Within transition-state theory on r2SCAN+rVV10, an isolated Mg adatom at the A step of stepped Ir(111) (square microfacet) (remark: this method missed its lab check on barriers) is found to have a rate per path of hopping on the terrace (25 °C) of 2.6e+10 s⁻¹ and a rate per path of hopping on the terrace (100 °C) of 6.8e+10 s⁻¹. The recoil ejection of O from the surface of pristine TiN(100) after an uptake of 16.8 O atoms nm⁻² (PKA: O with 2 O–Ti bonds to the surface, depth from topmost atom: 3.24 Å, direction: outward normal, cell: 0.71 nm², temperature: 0 K) was studied in PBEsol on r2SCAN geometries (remark: not checked against measurements), where its frozen-atom removal energy (to take neutral O far away with every atom frozen) equals 9.00 eV. Within PBEsol ΔSCF on r2SCAN+rVV10 geometries, a Si atom (in CH5O3Si; bonded to H, O and C, and to O of the surface) of the adsorbed product of the step O-SiH2Me* + O3 → O-SiHMe(OOOH)* (earlier: SiH3Me binds at O-H and loses H as H2) on (101) surface of α-cristobalite SiO2 with a single-silanol density of 4.9 nm⁻² (areal coverage of 0.61 per square nanometer) (remark: its lab check passed, but had no case like this; the product may have lower forms) is found to have a core-level Si 2p3/2 binding energy (from the vacuum level of the adsorbate-free surface, calibrated to one measured line) of 107.31 eV and a core-level Si 2p3/2 binding-energy shift (relative to the substrate's own line) of -1.10 eV. Within r2SCAN on HSE06 geometries, Pd_{Al} in 2H-AlN (charge -1, spin 1, about Cs symmetry, nucleus: Al with 4 N at 1.85 to 1.91 Å, 3.09 Å from the atom with the most spin, mean of 2 alike) (remark: the isotropic part lacks core polarization) is found to have an isotropic ²⁷Al hyperfine coupling a of -3.94 MHz and an axial ²⁷Al hyperfine coupling b (A∥ = a + 2b) of 0.41 MHz. the TS geometry for migration of atomic sulfur into the IrSi(011) surface terminated by Si (b < a < c convention, S at 1.3 atoms/nm², between its ground-state site within 2.15 Å and that between 2.15 and 4.3 Å deep) was studied in rev-vdW-DF2 (remark: a whole plane shifted sideways, so it may depend on the slab's size), where its vibrational frequency of S in the fixed host (lower of two modes across the path) equals 193 cm⁻¹ and its vibrational frequency of S in the fixed host (higher of two modes across the path) equals 444 cm⁻¹. Within transition-state theory on r2SCAN+rVV10, the reaction Zr-O + HBr → Zr-Br + H-O of one molecule with one Zr-O bond in ZrO2 glass (for one representative 2.18 Å Zr–O bond, attacked Zr coordinated by 7 O, leaving O by 3 Zr, at 102° and 103° to the breaking bond) (remark: not checked against measurements; a learned potential made the glass; other bonds change too; may be several orders of magnitude too high; the search is unsure in glasses with a metal; the attacked bond doesn't fully break; no tunnelling or back reaction) is found to have a log10 of the rate constant in s⁻¹ (once the molecule is beside the bond, 25 °C) of 10.3 and a log10 of the rate per bond in s⁻¹ (in equilibrium with the gas at 1 bar, 25 °C) of -68.2. 2-atom Rh cluster on CH3-covered Si(111) with full coverage of one CH3 on each top-layer Si atom (before reaction with the surface) was studied in HSE06+D3(BJ)//r2SCAN+rVV10 (remark: the same calculation in r2SCAN+rVV10 missed its lab check; may include a change of the surface itself; an atom lies within the surface; the lowest form lies wholly beneath the top layer; the two forms lie at unlike depths, so it's no preference of shape), where its energy of the heaped or upright form less the flat-lying form equals 5.76 eV. One N2 molecule in Hf2Si2O5N2 glass (min.-energy site, 1 cell, d(center–nearest atom) = 3.06 Å in pristine glass, min. contact d(N···Hf) = 2.63 Å) was studied in r2SCAN+rVV10 (remark: not checked against measurements; a learned potential made the glass), where its solution energy (from the free gas, negative if bound) equals -0.57 eV and its zero-point correction to the solution energy equals 0.04 eV. the first transition state in the aqueous oxidation of the Ge-Si bond of GeH(SiH3)(OH)-SiH3 (a cluster model of SiGe) by H2O2 with HF (3 further explicit waters, etchant at 1 mol/L, its parts already together, multistep oxidation; at this point: Si-F forms and 2 H transfers) was studied in B3LYP-D4/C-PCM, where its Ge-Si distance (bond to the leaving group) equals 2.399 Å and its magnitude of the imaginary frequency equals 108 cm-1. An O atom (bonded to 3 Ga; 3.54 Å from the defect) at an O vacancy with one H 2.1 Å away (charge -1; as H on metal; the missing O was bonded to 3 Ga; the metals nearest to the vacant site are Ga at 1.5 Å, Ga at 1.6 Å, Ga at 2.1 Å, Ga at 3.2 Å and Zn at 3.3 Å) in a-Ga-Zn-O (cation ratio Ga:Zn = 5:1) was studied in LAK on r2SCAN geometries (remark: such values missed their lab check; a learned potential made the glass; metals trap two of the electrons), where its quadrupole coupling C_Q of ¹⁷O equals 5.18 MHz. Within RPBE//r2SCAN+rVV10, the etch step CH2F2(g) → CH2F (on 1 La and 1 O) + F (on 3 La), with the surface's La-O formed (CH2F2 breaking its C-F bond) on bare hexagonal La2O3(0001) (periodic slab with a lateral area of 1.20 nm²) (remark: not checked against measurements) is found to have an adsorption energy before reaction (negative if bound) of 0.12 eV and a reaction energy (from the separated reactants to the product) of -1.05 eV. Within DD-r2SCAN, a Ga_{Hf}-Si_{Hf} pair in HfZrO4 in Pc (ordered alloy, ground-state structure in each charge state) (remark: not checked against measurements) is found to have a lowest principal value of the elastic dipole (positive if it expands the crystal) (charge -1, Fermi level at the valence band top) of -9.3 eV, a middle principal value of the elastic dipole (positive if it expands the crystal) (charge -1, Fermi level at the valence band top) of 8.2 eV and a highest principal value of the elastic dipole (positive if it expands the crystal) (charge -1, Fermi level at the valence band top) of 13.4 eV. Within r²SCAN, C_{Al} in alpha-Al2O3 in R-3c (total magnetic moment 1 μB for q = +2 and 0 μB for q = +1) (remark: from an extrapolated curve; such barriers missed their lab check, and real ones can be far lower) is found to have a classical capture barrier from the configuration-coordinate curves (hole capture at charge +1) of 0.20 eV and a Marcus capture barrier (hole capture at charge +1) of 0.22 eV. Within ωB97M-V//ωB97X-D3(BJ), the reactant complex of the gas-phase ligand exchange WH2Cl3 + SiH4 → WH3Cl2 + SiH3Cl (doublet) (remark: not checked against measurements; a structure keeps a stray imaginary mode; strong spin-orbit coupling is left out) is found to have an enthalpy at 298 K relative to the separated reactants of -13.6 kJ/mol. Ti on Ta's site in Ta2C in P-3m1 was studied in RPBE on r2SCAN geometries (remark: not checked against measurements), where its solution energy (against bulk Ti and bulk Ta) equals -0.12 eV. Within r2SCAN+rVV10, a monolayer of SnS-type Ge2STe whose upper sublayer holds Ge and S and whose lower sublayer holds Ge and Te (with the polar displacement turned along the zigzag axis, on the polar form's lattice) (remark: not checked against measurements; the gap closes away from the polar form, so it's sensitive to the k-mesh) is found to have an energy relative to the polar form of 400.15 meV per 4-atom cell. Within TASK on r2SCAN geometries, MgZnO2 (Pmc21) with Cl replacing 3.12% of the O atoms, i.e. 1.3×10²¹ Cl atoms per cm³ (ordered alloy, periodic array of neutral dopants, site beside 2 Mg and 2 Zn, at the undoped r2SCAN lattice, site symmetry m, no spin-orbit coupling) (remark: not checked against measurements; another form is close in energy, and other methods may prefer it) is found to have a number of free electrons per dopant of 1. Within ωB97M-V//ωB97X-D3(BJ), the gas-phase dissociation CrCpF⁺ → CrCp + F⁺ (remark: not checked against measurements) is found to have a dissociation energy at 0 K of 16.00 eV. Within LAK on r2SCAN geometries, an O atom (bonded to 4 In; 2.92 Å from the defect) at an O vacancy holding one H (charge +1; as H on metal; the missing O was bonded to 3 In; nearest metals In at 2.1 Å, In at 2.3 Å, In at 2.4 Å, Zn at 3.1 Å and In at 3.8 Å) in amorphous In-Zn oxide (In:Zn = 5:1) (remark: such values missed their lab check; a learned potential made the glass) is found to have a quadrupole coupling C_Q of ¹⁷O of 1.29 MHz. the decomposition of surface-bound RuCl2(CO)3 to surface-bound RuCl(CO)3 and Cl on Ru(0001) with 3.9 coadsorbed CH3 per nm² (simulation cell of 1.02 nm² in the surface plane) was studied in harmonic transition-state theory on optB88-vdW//rev-vdW-DF2 (remark: the same calculation in rev-vdW-DF2 missed its lab check on clean surfaces' barriers; may be too fast, as any rise to the separated fragments isn't counted), where its log10 of the reaction probability per collision from the gas (300 °C, if the layer doesn't block it) equals 0.0. A Ca_{Hf}-Zr_{Hf} pair in monoclinic HfO2 in P21/c (charge -1, spin 1/2, about C1 symmetry, nucleus: Ca with 7 O at 2.20 to 2.39 Å, part of the defect, 2.36 Å from the atom with the most spin) was studied in PBEsol on HSE06 geometries (remark: this charge is never the stable one), where its quadrupole coupling eQVzz/h of ⁴³Ca equals -3.51 MHz and its net spin on the atom (in its Voronoi cell) equals 0.014 electrons. An In atom (bonded to 4 O; to 5 O without the defect; 2.24 Å from the defect) at an O vacancy (charge 0; the missing O was bonded to 4 In; nearest metals In at 1.4 Å, In at 2.1 Å, In at 2.2 Å, In at 2.5 Å and In at 3.8 Å) in amorphous In-Ga-Zn oxide (In:Ga:Zn = 10:1:1) was studied in HSE06 on r2SCAN geometries (remark: such values missed their lab check, which had only other elements; a learned potential made the glass; it may ionize in a larger cell), where its quadrupole coupling C_Q of ¹¹⁵In equals -94 MHz. Within r²SCAN, an O atom (bonded to 3 Ga; 2.57 Å from the defect) at an O vacancy holding one H (charge +1; as H on metal; the missing O was bonded to 3 Ga; nearest metals Ga at 1.8 Å, Ga at 2.2 Å, Ga at 2.3 Å, Ga at 3.1 Å and Ga at 3.6 Å) in Ga2O3 in the amorphous phase (remark: such values missed their lab check; a learned potential made the glass) is found to have a quadrupole coupling C_Q of ¹⁷O of 5.58 MHz and a field-gradient asymmetry η of 0.29. Within ωB97X-D3(BJ), the gas-phase exchange Al(C2H5)2(CH3) + Al(CH3)3 = 2 Al(C2H5)(CH3)2 is found to have a Al-C distance (new bond in the product) of 1.96 Å and a Hirshfeld charge on the Al in the product of 0.58 e.